crystal	space group	system	method	remark	result
IrNi₅	P-62m	(0001) in-plane biaxial strain of +1.5%	DFT (PBEsol)	doubtful	MAE (positive for easy axis) 0.171 meV atom⁻¹; MAE density (easy axis if positive) 2.419 MJ/m³; μ_orb of the most magnetic element 0.034 Bohr magnetons
Pt₃Ni₃Cd₂	Pmmm	ferromagnetic	DFT (PBEsol)	-	cell volume per atom 14.2 Å³ per atom
TaRh₃Co₃Al	Amm2	strained +1.5% in shear between [001] and [010]	HSE06 hybrid DFT	-	calculated electronic band gap 0.00 eV
Pt2Cu3	R-3m	on the lattice of Co2Cu3	HSE06 hybrid DFT	-	electronic density of states near the Fermi level (within about 0.2 eV) 0.272 states/eV per atom
Ti₄MoAl₃	P4/mmm	-	PET-OMat-S (machine-learned potential)	-	E_form -0.32 eV/atom
CaSrZn₂Sn₂	P-3m1	-	vdW-DF3-opt2	-	calculated electronic band gap 0.00 eV
TaW4V4	I4/mmm	-	SevenNet-0 (machine-learned potential)	without LO-TO splitting	highest Γ-point phonon frequency 207 cm^-1
CdSnGeO5	C2/c	-	RS-DDH	-	calculated direct band gap 4.037 eV
HgVC₄N₄S₄	I-4	-	MACE-MPA-0 (machine-learned potential)	doubtful: it relaxed to a cell whose proportions differ from the given one's by over 8%	elastic tensor component C44 4.62 GPa; Voigt-Reuss-Hill Poisson ratio ν_VRH 0.343; longitudinal acoustic velocity (polycrystalline average) 3.213 km/s; shear sound speed (polycrystalline) 1.570 km/s; elastic Debye temperature θD 183.7 K
C₁₈H₁₀F₂N₂	P2₁/c	-	PBEsol+D3(BJ)	doubtful	directional harmonic mean hole mass ⟨1/mh*⟩⁻¹ 7.229 m_0
HfWO₅	Pm	(001) plane strained biaxially by +2%, remaining dimensions unchanged	r2SCAN meta-GGA	-	average electron effective mass 1.13 m_0
AlPb₂TaO₆	Fm-3m	-	r2SCAN meta-GGA	-	cell volume per atom 12.1 Å³ per atom
orthorhombic-I ZrO₂	-	(001) in-plane biaxial strain of -1.6%	r2SCAN meta-GGA	-	avg. in-plane stress (+ = tension) -6.199 GPa
In6PAs5	R3	-	DFT (PBEsol)	-	E_form -0.19 eV/atom
LaPb₂BiO₆	R-3	-	PET-OMat-S (machine-learned potential)	without LO-TO splitting	highest Γ-point phonon frequency 587 cm^-1
CsInBiH	P3m1	(0001) in-plane biaxial strain of -2%	HSE06 hybrid DFT	doubtful	calculated electronic band gap 0.63 eV
SrPdSb	P63/mmc	-	PET-OMat-S (machine-learned potential)	-	E_form -0.90 eV/atom
Co₄P₄Se₃S	R3	(11-20) in-plane biaxial strain of +3%	HSE06 hybrid DFT	-	calculated electronic band gap 1.44 eV
periclase (MgO)	-	-	optB88-vdW	-	highest Γ-point phonon frequency of the simulation cell 575.8 cm^-1
Cd₂PbS₃	P-3m1	cell parameters taken from Mg₂PbS₃	SCAN	-	directional harmonic mean hole mass ⟨1/mh*⟩⁻¹ 0.479 m_0
SiSe₂	P-3m1	-	optB88-vdW	-	G_Hill 24.43 GPa; polycrystalline Young's modulus (Hill) 60.60 GPa; elastic tensor component C11 146.0 GPa; elastic tensor component C12 35.10 GPa; elastic tensor component C13 10.97 GPa
Hf2Mn	C2/m	on the lattice of Hf2Mo	HSE06 hybrid DFT	-	net magnetization 1.11 Bohr magnetons per atom
MgLaNi₂Ga₂	P-3m1	(0001) in-plane biaxial strain of +1.6%	PBEsol+DMFT	-	maximum dynamically screened moment of a d shell in the paramagnetic state 0.058 Bohr magnetons; maximum equal-time d-shell moment 0.972 Bohr magnetons; quasiparticle mass enhancement 1/Z 1.157
ordered ZrS₀.₂Se₁.₈	P3m1	(0001) in-plane biaxial strain of -2%	rVV10	-	total energy per atom referenced to zero strain 8.562 meV atom⁻¹; avg. in-plane stress (+ = tension) -2.753 GPa